Calculated properties

[HSE] LaBiO2Te [I4mm], (100) surface, 6.1 Å film: surface energy σ = 0.9 J/m2
[PET-OMat-S (machine-learned potential)] LaPt4CuGa2 [R-3m], (11-20) surface, 4.2 Å film: surface energy σ = 1.1 J/m2
[PET-OMat-S (machine-learned potential)] SnSTe [Imma], (110) surface, 8.3 Å film: surface energy σ = 0.2 J/m2
[HSE] MgCd3Se3Te [P3m1], (11-20) surface, 6.5 Å film: surface energy σ = 0.3 J/m2
[HSE] Cu2SiS3 [Fdd2], (010) surface, 5.5 Å film: surface energy σ = 0.4 J/m2
[r²SCAN] RhGa₄ [P4̄2₁c, tetragonal], (101) facet, 7.9 Å slab (remark: doubtful: the cells may differ in a second way, such as a distortion that only some of them made, so their differences needn't come from the stated change): surface energy σ = 0.4 J/m2
[GGA-PBEsol] ordered In₀.₈Ga₀.₂As [I4̄, tetragonal], (100) facet, 4.7 Å slab: surface energy σ = 0.9 J/m2
[GGA-PBEsol] IrPdSi₂ [P2₁/m, monoclinic], (110) facet, 8.8 Å slab: surface energy σ = 2.1 J/m2
[LDA] ScNbCo₂Sb₂ [Pmn2₁, orthorhombic], (100) facet, 10.5 Å slab (remark: doubtful: it includes the strain energy of another functional's geometry): surface energy σ = 2.2 J/m2
[HSE] Sc₃CuZn₃Si₂ [P6̄2m, hexagonal], (101̄0) facet, 16.6 Å slab (remark: doubtful: it includes the strain energy of another functional's geometry): surface energy σ = 1.7 J/m2
[r²SCAN] Ti₆CuTe₂ [P6̄2m, hexagonal], (101̄0) facet, 6.1 Å slab: surface energy σ = 1.3 J/m2
[GGA-PBEsol] Sc₄Ag₂CuAl [R3̄m, rhombohedral], (112̄0) facet, 9.5 Å slab: surface energy σ = 1.3 J/m2
[BEEF-vdW] Li3ClI2 [Imm2], (100) surface, 6.4 Å film (remark: doubtful: it includes the strain energy of another functional's geometry): surface energy σ = 0.2 J/m2
[WC] HfNiAuAl [P3̄m1, trigonal], (101̄0) facet, 11.0 Å slab (remark: doubtful: it includes the strain energy of another functional's geometry): surface energy σ = 2.5 J/m2
[HSE] ordered GeSe₀.₅Te₀.₅ [R3m, rhombohedral], (112̄0) facet, 4.1 Å slab: surface energy σ = 0.2 J/m2
[r²SCAN] GdZnAsO [P4/nmm, tetragonal], (100) facet, 3.9 Å slab: surface energy σ = 0.8 J/m2
[BEEF-vdW] La₆NSe₃S₂ [C2/m, monoclinic], (010) facet, 12.3 Å slab (remark: doubtful: it includes the strain energy of another functional's geometry): surface energy σ = 0.9 J/m2
[HSE] HfCu₂ [P6/mmm, hexagonal], (112̄0) facet, 6.3 Å slab (remark: doubtful: it includes the strain energy of another functional's geometry): surface energy σ = 2.0 J/m2
[HSE03] Mn2Zr2CGe2 [I4/mmm], (100) surface, 9.5 Å film (remark: doubtful: it includes the strain energy of another functional's geometry): surface energy σ = 1.7 J/m2
[GGA-PBEsol] Ti₃Ru [Immm, orthorhombic], (010) facet, 4.4 Å slab: surface energy σ = 2.2 J/m2
[MACE-MPA-0 (machine-learned potential)] Ge₃C [R3̄m, rhombohedral], (112̄0) facet, 5.4 Å slab: surface energy σ = 0.4 J/m2
[HISS] Cu2HfSSe2 [C2/m], (001) surface, 19.9 Å film (remark: doubtful: it includes the strain energy of another functional's geometry): surface energy σ = 0.3 J/m2
[r²SCAN] CdZn₄SSe₄ [I4̄m2, tetragonal], (100) facet, 6.0 Å slab: surface energy σ = 0.5 J/m2
[PET-MAD-S 1.6 (machine-learned potential)] Ca₂Au₂Zn [P4/mbm, tetragonal], (100) facet, 11.0 Å slab: surface energy σ = 0.8 J/m2
[GGA-PBEsol] Ti₂CSb [R3̄m, rhombohedral], (112̄0) facet, 8.0 Å slab: surface energy σ = 1.9 J/m2
[r²SCAN] Ga₂Ge₂O₇ [C2/m, monoclinic], (010) facet, 8.5 Å slab: surface energy σ = 0.9 J/m2
[r²SCAN] Sr₄BiTe₂Br [I4/mmm, tetragonal], (100) facet, 6.6 Å slab: surface energy σ = 0.3 J/m2
[GGA-PBEsol] SrCaAuN [Cmcm], (001) surface, 9.8 Å film: surface energy σ = 0.6 J/m2
[LDA] CuInS₂ [R3m, rhombohedral], (112̄0) facet, 9.7 Å slab (remark: doubtful: it includes the strain energy of another functional's geometry): surface energy σ = 0.5 J/m2
[GGA-PBEsol] NbRh [Pmma, orthorhombic], (110) facet, 5.1 Å slab: surface energy σ = 2.8 J/m2
[GGA-PBEsol] CrMn₂Co [P4/mmm, tetragonal], (110) facet, 4.0 Å slab (remark: doubtful): surface energy σ = 2.8 J/m2
[HSE] CaCuAs [I4₁md, tetragonal], (110) facet, 4.3 Å slab (remark: doubtful: it includes the strain energy of another functional's geometry): surface energy σ = 0.8 J/m2